amorphous InGaZnO4 with a low mass density of 4.75 g cm⁻³, In atom (bonded to 5 O at 2.05 to 2.20 Å), quenched sample no. 5, free of defects; LAK on r2SCAN geometries (remark: such values missed their lab check, which had only other elements; a learned potential made the glass); quadrupole coupling C_Q of ¹¹⁵In 222 MHz